Simulation summary

Li₄NH in I4₁/a, hole transport
functional: r2SCAN with spin–orbit coupling
max. power factor/τ (T = 300 K): 23 ×10¹⁰ W/(m K² s)
max. power factor/τ (T = 600 K): 35 ×10¹⁰ W/(m K² s)
max. power factor/τ (T = 900 K): 37 ×10¹⁰ W/(m K² s)